Relaxed structures from a DFT study of interstitial H near the interface of Si2N2O on Si(001)

They can include metastable forms and reference structures, such as a clean host or a free molecule. Learned potentials proposed many of the starting structures, and made any amorphous part.

A periodic cell (H17N100O50Si322, charge +1), relaxed in HSE06:
489
Lattice="11.5491 11.5491 0 -11.5491 11.5491 0 -0.0578 0.2343 28.0609" pbc="T T T"
O -4.202 7.491 0.085
O 7.339 7.499 0.099
N -0.221 0.232 0.17
N -0.205 11.754 0.159
N -8.057 14.898 0.377
N 3.504 14.872 0.368
Si -4.883 11.137 0.481
Si -2.049 3.908 0.726
Si 6.542 11.51 0.675
Si -2.043 15.465 0.719
Si -5.665 7.58 0.848
Si 5.88 7.676 0.856
Si 1.36 7.764 0.906
Si -10.173 11.884 0.902
Si 1.397 11.876 0.892
Si 5.098 15.231 0.939
Si 1.358 19.31 0.904
Si -1.074 7.796 1.012
Si -1.81 11.619 0.973
Si 9.701 11.654 0.982
Si -6.498 15.33 0.964
Si -1.078 19.36 1.009
Si 2.057 4.032 1.147
Si 2.08 15.569 1.139
H -5.538 12.439 1.438
Si -9.67 9.807 2.037
Si 1.9 9.804 2.043
Si -1.929 5.862 2.097
Si -5.584 9.566 2.136
Si 5.959 9.673 2.101
Si 5.807 13.357 2.129
Si -1.929 17.419 2.091
Si 5.569 5.777 2.205
Si -2.036 13.6 2.225
Si 5.584 17.238 2.202
Si -2.035 2.063 2.257
Si -1.776 9.668 2.267
Si -1.795 21.233 2.257
Si 1.626 2.103 2.416
Si 1.907 5.988 2.376
Si -5.853 13.642 2.423
Si 1.665 13.635 2.409
Si 1.916 17.529 2.365
Si -7.679 9.775 3.38
Si 3.897 9.769 3.385
Si -3.907 5.813 3.459
Si 3.795 13.47 3.493
Si -3.909 17.375 3.454
Si -0.084 5.781 3.614
Si -3.743 9.621 3.586
Si 7.782 9.627 3.573
Si 0.104 9.75 3.63
Si -7.875 13.511 3.623
Si 7.618 13.544 3.604
Si -0.078 17.328 3.603
Si 0.085 21.301 3.625
Si 3.805 5.955 3.707
Si -3.878 13.554 3.662
Si -0.204 13.588 3.735
Si 3.818 17.485 3.692
Si -0.218 2.052 3.761
Si -3.884 3.94 4.911
Si 3.801 3.941 4.94
Si -3.869 7.702 4.925
Si -0.02 7.769 4.929
Si -7.686 7.904 4.919
Si 3.856 7.918 4.931
Si -7.741 11.585 4.927
Si -3.859 11.575 4.94
Si 3.82 11.602 4.895
Si 7.692 11.586 4.919
Si 3.827 15.436 4.871
Si -3.868 15.521 4.933
Si -3.872 19.264 4.92
Si -0.022 19.318 4.921
Si -0.047 0.079 5.021
Si -0.041 11.63 5.017
Si -0.08 15.495 5.046
Si -0.085 3.956 5.066
Si 1.896 3.919 6.317
Si -5.786 7.81 6.306
Si -1.948 7.756 6.309
Si 1.915 7.797 6.287
Si 5.764 7.811 6.307
Si -9.647 11.615 6.322
Si -5.802 11.616 6.278
Si -1.968 11.598 6.348
Si 1.919 11.628 6.304
Si 5.751 11.616 6.261
Si 9.57 11.6 6.343
Si 1.922 15.445 6.27
Si -5.807 15.498 6.274
Si 5.735 15.491 6.255
Si -1.95 19.306 6.303
Si 1.916 19.341 6.275
Si -2.017 3.944 6.352
Si -1.996 15.501 6.36
Si 1.923 5.85 7.643
Si -5.794 13.567 7.626
Si 5.755 13.564 7.615
Si 1.933 17.379 7.611
Si 5.728 17.395 7.642
Si 1.914 2.001 7.668
Si -1.971 5.848 7.702
Si 5.733 5.856 7.653
Si -5.794 9.725 7.677
Si -1.977 9.68 7.698
Si 1.889 9.709 7.666
Si 5.756 9.731 7.671
Si 9.57 9.681 7.692
Si 9.575 13.549 7.675
Si -1.971 13.551 7.675
Si 1.918 13.553 7.657
Si -1.962 17.406 7.705
Si 1.885 21.243 7.673
Si -0.028 2.004 9.007
Si -3.908 5.84 9.034
Si -0.005 5.812 9.002
Si 3.818 5.826 9.026
Si -7.729 9.718 9.028
Si -0.025 9.697 9.031
Si 3.823 9.722 9.025
Si -7.709 13.578 9.005
Si -3.894 13.56 9.023
Si -0.022 13.555 9.002
Si 3.843 13.577 8.997
Si 7.651 13.56 9.019
Si -3.901 17.391 9.039
Si 0.011 17.358 8.99
Si 3.815 17.371 9.015
Si -0.031 21.24 9.033
Si -3.897 9.726 9.063
Si 7.651 9.726 9.06
Si -0.003 7.732 10.335
Si 3.822 7.764 10.339
Si 0.001 19.274 10.332
Si 3.819 19.306 10.335
Si -0.024 0.096 10.371
Si -0.012 3.904 10.407
Si -3.91 7.769 10.366
Si 7.641 7.772 10.367
Si -0.022 11.649 10.37
Si -7.717 11.679 10.373
Si -3.893 11.672 10.415
Si 3.833 11.681 10.37
Si 7.655 11.672 10.412
Si -7.737 15.46 10.425
Si -3.891 15.457 10.42
Si -0.009 15.454 10.402
Si 3.812 15.458 10.419
Si 7.656 15.456 10.417
Si -1.942 7.734 11.643
Si -1.94 19.28 11.642
Si -5.835 7.731 11.71
Si 5.716 7.733 11.713
Si 1.914 7.763 11.698
Si -9.642 11.716 11.725
Si -1.939 11.659 11.731
Si 1.91 11.718 11.725
Si 9.608 11.657 11.731
Si 1.914 19.311 11.698
Si -1.944 3.896 11.767
Si 1.889 3.902 11.82
Si -5.826 11.681 11.776
Si 5.723 11.682 11.775
Si -5.819 15.436 11.795
Si -1.94 15.446 11.767
Si 5.728 15.435 11.793
Si 1.891 15.451 11.818
Si -9.646 9.745 12.955
Si -5.858 9.68 12.989
Si -1.926 9.66 12.95
Si 1.906 9.747 12.954
Si 5.693 9.683 12.992
Si -1.926 21.207 12.95
Si -1.978 5.863 13.061
Si 1.918 5.875 13.117
Si -5.807 17.371 13.115
Si -1.978 17.412 13.062
Si 1.918 17.423 13.117
Si 5.741 17.37 13.113
Si -1.898 1.983 13.18
Si -1.896 13.534 13.18
Si -9.665 13.547 13.263
Si 1.886 13.548 13.264
Si -5.833 13.564 13.256
Si 5.716 13.563 13.255
Si -3.884 9.546 14.202
Si 7.666 9.546 14.206
Si -7.78 9.699 14.338
Si 3.771 9.699 14.34
Si 0.001 9.829 14.277
Si -0.002 21.378 14.278
Si -0.058 5.994 14.388
Si -0.059 17.543 14.389
Si -3.879 5.781 14.464
Si 3.848 5.804 14.508
Si -3.821 13.493 14.524
Si 7.727 13.49 14.524
Si -3.878 17.331 14.466
Si 3.849 17.352 14.507
Si -0.037 2.04 14.689
Si -7.763 13.534 14.706
Si 3.787 13.535 14.707
Si -0.035 13.59 14.691
Si -3.892 11.37 15.588
Si 7.657 11.369 15.594
Si -3.948 7.754 15.726
Si 3.776 7.805 15.72
Si -0.019 8 15.663
Si -3.95 19.303 15.73
Si 3.774 19.355 15.718
Si -0.023 19.55 15.665
Si -0.001 4.19 15.845
Si 0 15.741 15.847
Si -3.739 3.894 15.894
Si -7.755 11.44 15.907
Si 3.796 11.44 15.91
Si -0.107 11.493 15.94
Si -3.738 15.444 15.897
Si -0.111 23.043 15.941
Si 3.805 4.003 16.079
Si 3.808 15.553 16.081
Si -1.992 8.227 16.9
Si -5.706 10.687 16.886
Si 5.844 10.687 16.895
Si -1.996 19.777 16.907
Si 1.854 7.863 17.081
Si -5.895 8.175 17.052
Si 5.653 8.174 17.058
Si 1.851 19.415 17.079
Si -2.181 11.121 17.154
Si 9.366 11.122 17.163
Si -5.657 15.216 17.224
Si 5.895 15.212 17.227
Si -1.823 4.427 17.303
Si 1.799 4.638 17.32
Si -9.722 11.102 17.257
Si 1.831 11.101 17.261
Si -1.822 15.979 17.307
Si 1.801 16.191 17.321
N 1.691 6.298 18.022
N 1.909 9.442 17.979
N -2.444 9.593 18.037
N 9.101 9.594 18.044
O -2.256 12.555 17.993
O 9.291 12.551 18.006
N 1.687 17.851 18.022
N 1.904 20.993 17.977
H -1.503 3.358 18.269
N -5.465 13.74 18.254
N 6.089 13.739 18.26
H -1.498 14.909 18.271
Si -1.776 6.585 18.448
O -6.221 7.255 18.414
O 5.325 7.255 18.421
O 1.494 3.495 18.479
O 1.501 15.045 18.477
Si -1.779 18.137 18.457
N -9.611 12.204 18.603
N 1.943 12.204 18.607
N -5.247 16.233 18.622
N 6.31 16.233 18.621
Si -5.393 12.043 18.714
Si 6.16 12.042 18.726
N -3.284 7.159 19.075
N -3.286 18.711 19.085
Si 1.731 2.203 19.415
Si 5.502 5.971 19.419
Si 1.738 13.754 19.415
Si 5.505 17.521 19.413
Si -3.242 8.851 19.46
Si 8.305 8.855 19.472
Si -2.697 13.009 19.472
Si 8.852 13.004 19.487
Si -4.91 14.804 19.501
Si 6.646 14.805 19.504
N -0.522 7.035 19.63
N -6.688 11.212 19.594
N 4.865 11.211 19.605
N -0.526 18.591 19.638
Si 1.122 6.547 19.675
Si 1.667 9.445 19.683
Si -8.23 11.889 19.705
Si 3.323 11.889 19.709
Si 1.118 18.103 19.675
Si 1.66 20.999 19.681
H -3.639 6.68 19.896
O -4.724 9.393 19.916
O 6.823 9.39 19.933
N -4.048 12.029 19.859
N 7.499 12.027 19.876
H -3.643 18.231 19.904
N 4.11 5.128 19.996
O 0.092 9.643 20.032
N -8.177 13.598 19.96
N 3.377 13.598 19.965
N -3.306 14.564 19.955
N 8.247 14.562 19.964
N 4.112 16.68 19.989
O 0.086 21.197 20.035
N 2.116 7.899 20.335
N 2.111 19.455 20.333
O -1.424 12.724 20.432
O 10.124 12.715 20.446
N -9.019 10.621 20.602
N 2.537 10.618 20.605
Si -0.696 8.387 20.706
Si -6.028 10.013 20.733
Si -7.431 14.96 20.654
Si 4.123 14.963 20.655
Si -0.699 19.943 20.716
N 1.346 5.306 20.782
O -5.281 6.473 20.82
Si 5.52 10.012 20.75
O -5.841 14.659 20.84
O 5.713 14.668 20.841
N 1.347 16.861 20.777
O -5.284 18.018 20.828
N 0.811 2.484 20.933
N -2.313 8.784 20.924
N 0.814 14.041 20.928
N -2.315 20.343 20.936
Si 3.002 5.468 21.242
Si 3.003 17.024 21.233
N -6.814 8.595 21.423
N 4.736 8.59 21.438
Si -0.7 2.062 21.589
Si -4.047 11.882 21.571
Si 7.497 11.883 21.59
Si -0.698 13.62 21.574
Si -3.11 3.257 21.677
Si -3.11 14.807 21.666
O -1.5 3.487 21.785
Si 1.346 3.892 21.783
Si 3.084 8.126 21.8
O -1.502 15.043 21.774
Si 1.347 15.45 21.78
Si 3.084 19.683 21.794
N 3.064 3.873 21.878
N 3.064 15.431 21.871
N -5.516 11.14 21.972
N 6.031 11.134 21.993
H -3.85 4.429 22.124
Si 5.911 7.444 22.107
Si -5.64 7.45 22.094
H -3.855 15.974 22.119
O -0.031 8.164 22.174
O -0.034 19.723 22.185
Si -9.123 10.776 22.275
Si 2.428 10.769 22.278
N -2.831 10.969 22.318
N 8.712 10.974 22.341
N 3.07 6.578 22.513
Si -2.861 9.286 22.46
Si 8.687 9.29 22.476
N -3.5 13.31 22.47
N 8.045 13.314 22.485
N 3.07 18.134 22.504
N -4.378 8.476 22.728
N 7.179 8.459 22.746
O -7.932 11.731 22.712
O 3.617 11.708 22.745
O -10.461 11.429 22.844
O 1.087 11.432 22.831
N 2.579 9.246 22.98
N -8.954 9.256 22.982
N -0.79 1.415 23.211
Si -6.413 11.874 23.198
Si 5.139 11.867 23.227
N -0.788 12.969 23.195
N 0.806 4.246 23.435
Si -2.394 12.258 23.373
Si 9.143 12.263 23.403
N -6.371 13.579 23.411
N 5.17 13.578 23.389
H -5.509 14.1 23.372
H 6.045 14.081 23.393
N 0.805 15.812 23.431
N -6.165 6.394 23.464
N 5.386 6.382 23.475
H -4.771 8.837 23.596
H 6.801 8.791 23.632
Si -0.453 8.054 23.732
Si -0.458 19.618 23.744
Si 0.816 1.084 23.891
O -3.603 6.051 23.867
N -1.021 6.483 23.942
N -1.812 9.115 23.896
Si 0.822 12.641 23.873
O -3.609 17.567 23.891
N -1.814 20.678 23.913
Si 3.778 5.972 23.99
N -9.345 13.674 23.977
N 2.201 13.685 23.954
Si 3.777 17.526 23.98
N -1.028 18.046 23.958
Si -7.677 14.154 24.31
Si 3.873 14.159 24.295
Si -0.236 5.085 24.417
N 3.495 15.87 24.436
Si -0.232 16.648 24.421
N 3.495 4.314 24.451
Si -5.023 5.979 24.613
Si 2.175 9.344 24.632
Si -5.03 17.514 24.634
Si 2.189 20.899 24.635
Si 1.889 3.683 24.679
Si 1.891 15.237 24.667
Si -2.343 5.932 24.825
N 0.87 8.193 24.837
N -6.14 11.343 24.791
N 5.415 11.358 24.826
Si -2.343 17.482 24.844
N 0.876 19.757 24.838
H -9.785 10.684 24.942
H 1.731 10.672 24.932
N -3 11.565 24.877
N 8.531 11.576 24.907
N -1.677 4.348 25.025
N -1.667 15.897 25.029
H -6.38 10.412 25.101
H 5.202 10.421 25.138
Si -2.322 10.029 25.257
Si 9.21 10.042 25.276
O -5.036 16.03 25.292
O 6.545 16.043 25.258
N 3.207 6.789 25.407
O 0.572 12.27 25.436
N 3.206 18.342 25.4
O -10.985 12.26 25.453
O -8.102 9.3 25.739
O 3.428 9.302 25.736
O -5.109 7.138 25.762
O 6.436 7.127 25.777
N 0.69 5.505 25.858
Si 1.511 6.97 25.866
N 0.684 17.07 25.865
Si 1.511 18.529 25.865
Si -6.114 12.518 26.029
N -7.409 13.617 25.988
N 4.128 13.633 25.965
O -3.449 9.198 26.105
O 8.089 9.193 26.106
Si 5.422 12.536 26.067
N -4.665 13.485 26.146
N 6.868 13.514 26.144
O -2.634 6.685 26.238
N 1.644 3.232 26.349
O -1.12 10.487 26.26
Si -3.262 12.521 26.318
N -1.74 13.283 26.337
N 9.795 13.29 26.334
N 1.638 14.788 26.335
O -2.644 18.229 26.256
O -1.139 22.043 26.287
Si 8.259 12.535 26.37
Si -1.788 3.433 26.455
Si -0.554 12.017 26.531
Si 10.975 12.027 26.543
Si -1.77 14.98 26.454
Si -3.841 7.713 26.589
Si 3.534 7.953 26.646
Si -4.658 15.15 26.621
Si 6.879 15.176 26.611
Si -3.849 19.264 26.605
Si 3.54 19.494 26.644
Si 2.945 13.983 27.143
Si -8.6 13.984 27.159
Si 0.797 4.412 27.254
Si 0.808 15.968 27.253
N -3.174 3.884 27.376
N 1.975 7.661 27.389
O -6.053 11.582 27.397
N -3.161 15.422 27.368
N 1.982 19.216 27.388
O 5.449 11.685 27.466
O 5.796 15.77 27.612
N -0.76 3.985 27.702
O -6.847 8.017 27.735
O 4.695 8.036 27.732
H -1.549 8.181 27.667
N -0.749 15.531 27.705
O -5.721 15.679 27.669
H -1.544 19.728 27.66
O -9.126 12.572 27.824
O 2.411 12.563 27.79
N -3.358 11.743 27.943
N 8.14 11.849 28.009

A periodic cell (H17N100O50Si322, net moment 1 μB), relaxed in HSE06:
489
Lattice="11.5491 11.5491 0 -11.5491 11.5491 0 -0.0578 0.2343 28.0609" pbc="T T T"
O -4.197 7.517 0.082
O 7.335 7.493 0.106
N -0.182 11.742 0.128
N -0.223 0.234 0.18
N -8.066 14.896 0.378
N 3.506 14.885 0.371
Si -4.79 11.274 0.499
Si -2.048 3.906 0.731
Si 6.536 11.512 0.683
Si -2.039 15.439 0.715
Si -5.658 7.636 0.855
Si 5.872 7.657 0.866
Si 1.356 7.762 0.908
Si -1.798 11.592 0.909
Si -10.171 11.888 0.915
Si 1.404 11.877 0.881
Si 5.1 15.25 0.946
Si 1.358 19.317 0.908
Si -1.078 7.799 1.018
Si 9.698 11.654 0.99
Si -6.501 15.234 1.024
Si -1.081 19.354 1.016
Si 2.056 4.03 1.149
Si 2.079 15.574 1.14
H -4.863 12.567 1.275
Si -9.665 9.813 2.047
Si 1.898 9.806 2.042
Si -1.932 5.863 2.098
Si -5.58 9.651 2.092
Si 5.955 9.667 2.101
Si 5.792 13.364 2.132
Si -1.933 17.405 2.086
Si 5.566 5.737 2.193
Si -2.095 13.564 2.203
Si 5.584 17.271 2.192
Si -2.051 2.063 2.265
Si -1.782 9.675 2.263
Si -1.798 21.23 2.263
Si 1.607 2.114 2.431
Si 1.906 5.987 2.379
Si 1.642 13.638 2.403
Si 1.912 17.534 2.368
Si -5.991 13.556 2.5
Si -7.657 9.798 3.37
Si 3.892 9.771 3.386
Si -3.92 17.363 3.449
Si -3.914 5.821 3.458
Si 3.776 13.477 3.49
Si -0.087 5.785 3.615
Si -3.764 9.63 3.572
Si 7.776 9.624 3.575
Si 0.097 9.754 3.625
Si 7.601 13.546 3.607
Si -3.954 13.55 3.645
Si -0.085 17.328 3.602
Si 0.083 21.304 3.628
Si 3.807 5.951 3.707
Si -7.951 13.569 3.713
Si -0.246 13.583 3.711
Si 3.818 17.502 3.69
Si -0.238 2.059 3.768
Si -3.897 3.947 4.91
Si -3.875 7.716 4.917
Si -0.027 7.775 4.929
Si -7.694 7.927 4.911
Si 3.85 7.916 4.928
Si -7.772 11.597 4.936
Si -3.87 11.581 4.931
Si 3.809 11.608 4.892
Si 7.683 11.586 4.92
Si 3.815 15.447 4.865
Si -3.888 15.505 4.926
Si -3.878 19.256 4.915
Si -0.029 19.319 4.922
Si 3.75 3.975 4.998
Si -0.054 11.636 5.01
Si 11.494 11.632 5.025
Si -0.1 15.487 5.035
Si -0.099 3.965 5.075
Si -5.794 7.817 6.299
Si -1.958 7.762 6.306
Si 1.907 7.801 6.288
Si 5.757 7.81 6.305
Si -9.663 11.613 6.338
Si -5.817 11.622 6.27
Si -1.982 11.601 6.343
Si 1.905 11.635 6.298
Si 5.74 11.619 6.26
Si 9.56 11.602 6.344
Si 1.905 15.447 6.26
Si -5.823 15.504 6.277
Si 5.721 15.496 6.252
Si -1.959 19.307 6.302
Si 1.912 19.346 6.273
Si -2.033 3.951 6.354
Si 1.859 3.951 6.362
Si -2.015 15.503 6.353
Si -5.804 13.569 7.624
Si 5.746 13.568 7.612
Si 1.92 17.381 7.605
Si 5.717 17.403 7.637
Si 1.899 2.007 7.676
Si -1.983 5.857 7.703
Si 1.894 5.875 7.674
Si 5.723 5.858 7.656
Si -5.805 9.733 7.671
Si -1.986 9.686 7.695
Si 1.879 9.716 7.662
Si 5.747 9.733 7.668
Si 9.56 9.682 7.692
Si -1.98 13.554 7.671
Si 1.909 13.558 7.652
Si 9.566 13.553 7.675
Si -1.972 17.405 7.702
Si 1.869 21.242 7.682
Si -0.04 2.008 9.013
Si -3.921 5.846 9.033
Si -0.029 5.829 9.022
Si 3.807 5.833 9.031
Si -7.738 9.721 9.026
Si -0.035 9.702 9.03
Si 3.813 9.725 9.021
Si -7.718 13.582 9.005
Si -3.903 13.564 9.019
Si -0.031 13.56 8.999
Si 3.834 13.581 8.994
Si 7.641 13.563 9.018
Si -3.91 17.395 9.039
Si 0.001 17.36 8.988
Si 3.804 17.373 9.009
Si -0.045 21.239 9.039
Si -3.907 9.731 9.059
Si 7.642 9.729 9.059
Si -0.018 7.745 10.348
Si 3.814 7.77 10.341
Si -0.01 19.273 10.335
Si 3.809 19.308 10.332
Si -0.035 0.098 10.373
Si -0.023 3.909 10.411
Si 3.804 3.914 10.425
Si -3.92 7.775 10.364
Si 7.634 7.775 10.368
Si -7.725 11.681 10.37
Si -3.9 11.676 10.412
Si -0.028 11.654 10.368
Si 3.826 11.684 10.366
Si 7.647 11.675 10.411
Si -3.897 15.46 10.418
Si -0.016 15.457 10.401
Si 3.805 15.462 10.415
Si 7.648 15.46 10.415
Si -1.948 19.281 11.645
Si -5.845 7.733 11.706
Si -1.956 7.742 11.65
Si 5.71 7.738 11.714
Si 1.907 7.768 11.7
Si -9.649 11.717 11.724
Si -1.945 11.663 11.729
Si 1.904 11.721 11.723
Si 9.599 11.658 11.732
Si 1.907 19.312 11.697
Si -1.954 3.899 11.769
Si 1.882 3.905 11.82
Si -5.833 11.684 11.773
Si 5.716 11.684 11.774
Si -5.825 15.438 11.793
Si -1.946 15.448 11.765
Si 5.721 15.437 11.79
Si 1.885 15.453 11.816
Si -9.651 9.746 12.954
Si -5.865 9.683 12.985
Si -1.933 9.667 12.954
Si 5.69 9.686 12.993
Si 1.903 9.751 12.955
Si -1.932 21.209 12.952
Si -1.985 5.866 13.062
Si 1.914 5.878 13.116
Si -5.811 17.373 13.114
Si -1.984 17.413 13.063
Si 1.914 17.425 13.116
Si 5.736 17.373 13.11
Si -1.9 13.537 13.179
Si 9.645 13.534 13.18
Si -9.67 13.548 13.262
Si -5.837 13.566 13.253
Si 1.883 13.55 13.262
Si 5.71 13.565 13.253
Si 7.662 9.548 14.209
Si -3.892 9.551 14.2
Si -7.785 9.7 14.336
Si 3.769 9.702 14.341
Si -0.002 9.831 14.277
Si -0.006 21.378 14.278
Si -0.062 5.994 14.387
Si -0.063 17.545 14.388
Si -3.885 5.783 14.463
Si 3.845 5.805 14.506
Si -3.825 13.495 14.523
Si 7.722 13.491 14.524
Si -3.883 17.333 14.467
Si 3.846 17.354 14.506
Si -0.041 2.039 14.688
Si -7.767 13.535 14.703
Si 3.784 13.536 14.707
Si -0.038 13.592 14.69
Si -3.898 11.373 15.586
Si 7.655 11.371 15.597
Si -3.952 7.757 15.722
Si 3.777 7.806 15.719
Si -0.017 8 15.661
Si -3.952 19.304 15.733
Si 3.773 19.357 15.717
Si -0.026 19.551 15.665
Si 0 4.188 15.842
Si 0 15.743 15.846
Si -3.741 3.895 15.891
Si -7.758 11.441 15.904
Si 3.796 11.442 15.911
Si -0.107 11.494 15.94
Si -3.74 15.447 15.896
Si -0.113 23.043 15.941
Si 3.805 4.002 16.076
Si 3.809 15.554 16.08
Si -1.992 8.228 16.891
Si -5.71 10.689 16.885
Si 5.843 10.688 16.899
Si -1.996 19.776 16.909
Si 1.856 7.861 17.078
Si -5.896 8.177 17.05
Si 5.652 8.175 17.063
Si -2.182 11.122 17.147
Si 1.85 19.416 17.078
Si 9.366 11.121 17.164
Si -5.658 15.219 17.223
Si 5.898 15.212 17.228
Si -1.823 4.425 17.296
Si 1.802 4.634 17.317
Si -9.722 11.103 17.257
Si 1.832 11.1 17.262
Si -1.821 15.98 17.307
Si 1.803 16.194 17.318
N 1.699 6.293 18.017
N 1.913 9.439 17.978
N -2.442 9.592 18.03
N 9.101 9.593 18.047
O -2.258 12.559 17.98
O 9.295 12.55 18.009
N 1.688 17.853 18.02
N 1.903 20.994 17.976
H -1.506 3.358 18.266
N -5.466 13.743 18.251
N 6.096 13.739 18.262
H -1.495 14.909 18.269
Si -1.773 6.582 18.436
O -6.217 7.255 18.412
O 5.326 7.257 18.427
O 1.496 3.493 18.478
O 1.508 15.045 18.472
Si -1.776 18.137 18.46
N -9.608 12.204 18.603
N 1.949 12.204 18.607
N -5.246 16.236 18.621
N 6.318 16.233 18.62
Si -5.392 12.046 18.711
Si 6.164 12.041 18.73
N -3.281 7.154 19.063
N -3.283 18.71 19.09
Si 1.735 2.202 19.416
Si 5.503 5.971 19.424
Si 1.748 13.756 19.412
Si 5.512 17.522 19.412
Si -3.237 8.847 19.452
Si 8.309 8.854 19.477
Si -2.693 13.013 19.461
Si 8.857 13.001 19.49
Si -4.908 14.805 19.497
Si 6.654 14.806 19.504
N -0.514 7.027 19.613
N -6.683 11.213 19.596
N 4.871 11.21 19.612
N -0.522 18.59 19.639
Si 1.13 6.539 19.671
Si 1.676 9.438 19.683
Si -8.226 11.888 19.706
Si 3.329 11.887 19.71
Si 1.123 18.104 19.675
Si 1.662 21 19.681
N -4.044 12.032 19.848
H -3.633 6.676 19.887
O -4.715 9.393 19.914
O 6.828 9.388 19.939
N 7.504 12.026 19.879
N -3.303 14.567 19.947
H -3.64 18.23 19.91
N 4.112 5.125 19.998
O 0.101 9.633 20.032
N -8.172 13.597 19.959
N 3.387 13.598 19.961
N 8.254 14.56 19.967
N 4.119 16.681 19.984
O 0.089 21.196 20.036
N 2.128 7.89 20.329
N 2.116 19.456 20.332
O -1.41 12.734 20.409
O 10.129 12.711 20.448
N -9.016 10.621 20.601
N 2.544 10.612 20.602
Si -0.689 8.372 20.696
Si -6.019 10.014 20.735
Si -7.426 14.957 20.658
Si 4.13 14.965 20.652
Si -0.696 19.942 20.72
N 1.349 5.302 20.783
O -5.275 6.475 20.818
Si 5.525 10.009 20.758
O -5.836 14.658 20.837
O 5.72 14.671 20.84
N 1.355 16.862 20.774
O -5.283 18.012 20.833
N 0.815 2.48 20.933
N -2.305 8.768 20.911
N 0.827 14.046 20.923
N -2.311 20.343 20.939
Si 3.005 5.463 21.245
Si 3.012 17.026 21.23
N -6.807 8.597 21.421
N 4.744 8.585 21.446
Si -0.693 2.056 21.593
Si -4.036 11.878 21.561
Si 7.504 11.88 21.594
Si -0.687 13.625 21.559
Si -3.103 3.254 21.681
Si -3.102 14.805 21.659
O -1.493 3.482 21.788
Si 1.35 3.888 21.786
Si 3.091 8.118 21.801
O -1.493 15.046 21.759
Si 1.358 15.453 21.781
Si 3.091 19.685 21.793
N 3.066 3.869 21.878
N 3.073 15.434 21.867
N -5.502 11.139 21.972
N 6.04 11.13 21.998
H -3.842 4.426 22.127
Si 5.917 7.433 22.119
Si -5.631 7.453 22.095
H -3.848 15.968 22.117
O -0.018 8.125 22.156
O -0.031 19.722 22.188
Si -9.114 10.776 22.275
Si 2.438 10.763 22.275
N -2.806 10.964 22.279
N 8.718 10.971 22.344
Si -2.846 9.281 22.444
N 3.078 6.572 22.516
Si 8.691 9.287 22.483
N -3.481 13.304 22.456
N 8.052 13.311 22.488
N 3.081 18.136 22.5
N -4.365 8.475 22.721
O -7.917 11.726 22.702
O 3.628 11.703 22.738
N 7.192 8.44 22.758
O -10.453 11.43 22.84
O 1.102 11.435 22.823
N 2.58 9.24 22.975
N -8.949 9.255 22.98
N -0.785 1.409 23.214
Si -6.4 11.873 23.203
Si 5.145 11.867 23.231
N -0.769 12.97 23.174
Si -2.368 12.246 23.345
N 0.811 4.234 23.438
Si 9.148 12.258 23.41
N -6.368 13.58 23.402
N 5.18 13.579 23.386
H -5.496 14.088 23.407
H 6.06 14.074 23.4
N 0.816 15.822 23.428
N -6.156 6.402 23.466
N 5.391 6.371 23.487
H -4.741 8.82 23.603
Si -0.444 8.03 23.715
H 6.837 8.733 23.667
Si -0.457 19.617 23.749
Si 0.824 1.077 23.898
O -3.598 6.047 23.869
N -1.02 6.466 23.941
N -1.789 9.103 23.862
Si 0.842 12.65 23.858
N 2.218 13.699 23.936
O -3.619 17.526 23.912
N -1.811 20.68 23.918
Si 3.78 5.962 23.997
N -9.335 13.662 23.982
Si 3.785 17.536 23.983
N -1.034 18.048 23.958
Si -7.664 14.142 24.326
Si 3.886 14.169 24.292
Si -0.234 5.071 24.422
N 3.508 15.878 24.432
Si -0.226 16.654 24.42
N 3.499 4.303 24.451
Si -5.016 5.984 24.619
Si 2.171 9.33 24.629
Si 2.192 20.899 24.634
Si 1.897 3.67 24.683
Si 1.903 15.245 24.663
Si -5.037 17.497 24.661
Si -2.34 5.92 24.831
N 0.877 8.169 24.822
N -6.129 11.342 24.792
N 5.414 11.36 24.83
N -2.965 11.543 24.833
N 0.879 19.757 24.838
H -9.786 10.683 24.933
H 1.71 10.652 24.927
N 8.531 11.572 24.911
Si -2.341 17.472 24.853
N -1.676 4.334 25.027
N -1.652 15.896 25.026
H -6.351 10.405 25.098
H 5.203 10.423 25.142
Si -2.283 10.017 25.231
Si 9.213 10.04 25.284
O -5.074 16.031 25.35
O 6.546 16.046 25.262
N 3.21 6.777 25.413
O 0.619 12.287 25.423
N 3.21 18.35 25.4
O -10.986 12.252 25.457
O -8.104 9.306 25.738
O 3.426 9.293 25.729
O -5.097 7.145 25.762
O 6.439 7.134 25.779
N 0.687 5.495 25.861
Si 1.512 6.957 25.868
N 0.687 17.075 25.866
Si 1.516 18.533 25.87
N -7.391 13.606 25.997
N 4.136 13.643 25.963
O -3.403 9.177 26.071
O 8.093 9.19 26.113
Si -6.09 12.501 26.051
Si 5.425 12.54 26.07
N -4.626 13.459 26.117
N 6.872 13.514 26.142
O -2.633 6.663 26.248
O -1.046 10.473 26.189
Si -3.218 12.488 26.277
N -1.705 13.275 26.281
N 9.797 13.284 26.336
N 1.653 14.798 26.329
O -2.642 18.228 26.261
O -1.137 22.041 26.295
N 1.649 3.224 26.35
Si 8.26 12.533 26.376
Si -1.752 14.963 26.442
Si -1.787 3.426 26.461
Si -0.522 12.011 26.499
Si -3.825 7.716 26.592
Si 3.532 7.948 26.649
Si 10.978 12.025 26.554
Si -4.647 15.107 26.641
Si 6.881 15.177 26.614
Si -3.847 19.262 26.615
Si 3.543 19.504 26.649
Si 2.956 13.994 27.145
Si -8.589 13.978 27.168
Si 0.8 4.402 27.258
Si 0.812 15.968 27.252
N -3.172 3.879 27.38
N 1.97 7.659 27.387
O -6.008 11.591 27.414
N -3.141 15.41 27.352
N 1.984 19.222 27.39
O 5.448 11.69 27.468
O 5.799 15.769 27.615
N -0.758 3.977 27.706
O -6.843 8.024 27.732
O 4.692 8.036 27.734
H -1.546 8.183 27.67
O -5.688 15.536 27.746
N -0.737 15.508 27.704
H -1.548 19.733 27.667
N -3.245 11.637 27.823
O -9.134 12.569 27.826
O 2.431 12.573 27.792
N 8.137 11.851 28.014
